DFT results

Formula & Space group & Case & Theory & Remark & Result & experimental value \\
\hline
ordered Ga$_{0.5}$Al$_{0.5}$As & P3m1, trigonal & (0001) plane strained biaxially by -2.4% & DFT (PBEsol) & - & calculated E$_{g}$ (direct) 0.895 eV & - \\
Sm5Rh7CoSn15 & Pm & - & DFT (PBE) & - & unit-cell parameter a 7.307 Å; unit-cell edge length b 4.466 Å; cell length c 18.64 Å; β (conventional cell) 90.00 degrees & - \\
FePdCo$_{2}$ & P2$_{1}$/m, monoclinic & (001) plane strained biaxially by -0.75% & MACE-MPA-0 (machine-learned potential) & - & average volume per atom 12.5 Å³/atom & - \\
TiMo2Ni9 & R3m & - & PET-OMat-S (machine-learned potential) & - & stiffness matrix element C44 66.88 GPa & - \\
antiperovskite CdCNi$_{3}$ & - & - & DFT (PBE) & - & bulk modulus B 185 GPa & - \\
SrHg2As2 & P-3m1 & - & WC & doubtful: it includes the strain energy of another functional's geometry & ΔE$_{f}$ -0.45 eV/atom & - \\
Sn$_{5}$PbBa$_{4}$O$_{15}$ & P4/mmm, tetragonal & (001) plane strained biaxially by -2% & DFT (PBE) & - & strain energy E$_{s}$ 11.27 meV/atom; average of the two in-plane principal stresses (tension taken as positive) -6.226 GPa & - \\
Ti & Fm-3m & - & DFT (PBE) & - & electronic DOS in a window of about ±0.2 eV centered on the Fermi energy 1.731 states/eV per atom; mean Fermi velocity ⟨v$_{F}$⟩ 3.358 10⁵ m/s; Hill shear modulus 36.91 GPa; Young's modulus (Voigt–Reuss–Hill average) 99.54 GPa; stiffness matrix element C11 134.3 GPa; stiffness matrix element C12 96.91 GPa & Ti (P63/mmc): shear modulus 43.8 GPa (293 K), Young's modulus 103 GPa \\
TiZr$_{5}$N$_{6}$ & Pmmm, orthorhombic & (001) plane strained biaxially by -3% & DFT (PBEsol) & - & average volume per atom 11.0 Å³/atom & - \\
SnF$_{4}$ (tin(IV) fluoride) & I4/mmm, tetragonal & +1.6% (001) biaxial strain, out-of-plane dimension fixed & r2SCAN+D3(BJ) & doubtful & hole effective mass m$_{h}$* harmonically averaged over directions 3.237 m_e & - \\
ordered GeSe$_{0.25}$S$_{0.75}$ & Cm, monoclinic & - & DFT (PBE) & - & average volume per atom 21.5 Å³/atom & - \\
WV$_{2}$C$_{3}$ & P$\bar{6}$2c, hexagonal & - & r2SCAN meta-GGA & - & electronic DOS in a window of about ±0.4 eV centered on the Fermi energy 0.750 states/eV per atom & - \\
NbTa$_{2}$N$_{3}$ & P$\bar{6}$, hexagonal & (10$\bar{1}$0) plane strained biaxially by +0.5% & PET-OMAD-S (machine-learned potential) & - & average volume per atom 11.3 Å³/atom & - \\
ordered Sr$_{0.5}$Ca$_{0.5}$ZrO$_{3}$ & Cmmm, orthorhombic & - & DFT (PBEsol) & - & ΔE$_{f}$ -3.37 eV/atom & - \\
Sn$_{2}$AsF & Pmn2$_{1}$, orthorhombic & pressure: 0.5 GPa & rev-vdW-DF2 & - & maximum first-shell As–neighbour separation r$_{max}$ 2.783 Å; relative volume variation -1.811 % & - \\
TiSSe & - & free-standing 2D crystal & DFT (PBEsol) & doubtful & work function Φ 5.50 eV & - \\
ScGe$_{2}$SbS$_{5}$ & P3m1, trigonal & (0001) plane strained biaxially by -1% & rev-vdW-DF2 & - & average volume per atom 21.1 Å³/atom & - \\
Zr2CS MAX phase & P63/mmc & - & DFT (PBEsol) & - & electronic DOS in a window of about ±0.2 eV centered on the Fermi energy 0.194 states/eV per atom & - \\
ZrSi$_{2}$O$_{6}$ & C222, orthorhombic & - & DFT (PBEsol) & - & calculated E$_{g}$ (direct) 5.332 eV & - \\
NbMo2ReS8 & P-6m2 & -1.6% biaxial strain in the (0001) plane & PBE+D3(BJ) & - & calculated bandgap 0.00 eV & - \\
NaOH (sodium hydroxide) & R3m, rhombohedral & +1.5% shear, axes [0001] and [11$\bar{2}$0] & HSEsol & - & calculated bandgap 5.15 eV & - \\
WO$_{2}$ (tungsten dioxide) & I4$_{1}$/amd, tetragonal & - & r2SCAN meta-GGA & - & ρ 11.03 g/cm³; mean nearest-neighbour (NN) spacing 1.988 Å; unit-cell parameter a 3.974 Å; cell length c 8.230 Å; mean distance d$_{avg}$ of the 6 nearest atoms from the W site 2.026 Å & WO2 (δ, P21/c): density 10.82 g/cm³ (theoretical (X-ray) density) \\
ScAlN2 & P-6m2 & - & DFT (PBEsol) & - & average volume per atom 11.6 Å³/atom & - \\
Sm2Cr3Sn4 & Cmce & - & DFT (PBE) & - & average volume per atom 22.7 Å³/atom & - \\